DFT results

We ran r2SCAN on Mg2ScWSO5 in No. 1 and found that its average DOS within approximately ±0.4 eV of the Fermi level is 0.387 states/eV per atom, its maximum zone-centre vibrational frequency of the computational cell is 719.1 cm-1 and its energy of mixing ΔE_mix (reference states: Mg2ScWO6 and Mg2ScWS6, both in space group R3) is 78.76 meV per atom.
When ordered Ta0.25Nb0.75W0.5Mo0.5 in No. 107 is calculated with WC, the average DOS within approximately ±0.4 eV of the Fermi level is 0.712 states/eV per atom.
We ran r2SCAN on antiperovskite Co3InN and found that its average DOS within approximately ±0.4 eV of the Fermi level is 0.413 states/eV per atom, its spin polarization near the Fermi level is -53.43 % and its maximum local spin moment is 1.122 μB.
When Hf4ZrTiN4 in P2/m is calculated with PBEsol, the average DOS within approximately ±0.4 eV of the Fermi level is 0.495 states/eV per atom, the shear modulus (VRH average) is 127.7 GPa, the modulus of elasticity (Hill average) is 318.4 GPa, the maximum zone-centre vibrational frequency of the computational cell is 560.1 cm-1, the energy of mixing ΔE_mix (reference states: Hf2ZrN2 and Hf2TiN2, both in space group R-3m) is 12.17 meV per atom and the Poisson's ratio (Voigt–Reuss–Hill average) is 0.247.
When Al3CuNi2 in No. 74 is calculated with LDA, the average DOS within approximately ±0.4 eV of the Fermi level is 0.390 states/eV per atom.
We ran SCAN+rVV10 on HfCuGa in P-6m2 (on the lattice of HfAuGa) (remark: doubtful: it relaxed to a cell whose proportions differ from the given one's by over 8%) and found that its average DOS within approximately ±0.4 eV of the Fermi level is 0.350 states/eV per atom.
When NiSn4 in No. 69 is calculated with r2SCAN, the average DOS within approximately ±0.4 eV of the Fermi level is 0.453 states/eV per atom.
When ordered Cd0.5Hg0.5O in No. 59 is calculated with BEEF-vdW, the average DOS within approximately ±0.4 eV of the Fermi level is 0.366 states/eV per atom and the maximum zone-centre vibrational frequency of the computational cell is 343.3 cm-1.
We ran BEEF-vdW on Nb6AlIn2C3 in Cm and found that its average DOS within approximately ±0.4 eV of the Fermi level is 0.400 states/eV per atom and its energy of mixing ΔE_mix (reference states: Nb2InC and Nb2AlC, both in space group R3m) is 11.49 meV per atom.
We ran OFR2 on Ta4NiIr7 in C2/m (+1% biaxial strain in the (001) plane) and found that its average DOS within approximately ±0.4 eV of the Fermi level is 0.586 states/eV per atom.
When ordered MnAlSi0.25Ge0.75 in No. 107 is calculated with r2SCAN, the average DOS within approximately ±0.4 eV of the Fermi level is 0.330 states/eV per atom, the spin polarization near the Fermi level is 32.12 %, the maximum zone-centre vibrational frequency of the computational cell is 399.9 cm-1, the maximum local spin moment is 2.515 μB and the energy of mixing ΔE_mix (reference states: MnAlGe and MnAlSi, both in space group P4/nmm) is 3.048 meV per atom.
We ran AM05 on ordered Ba0.5Sr0.5Au2 in No. 12 and found that its average DOS within approximately ±0.4 eV of the Fermi level is 0.368 states/eV per atom.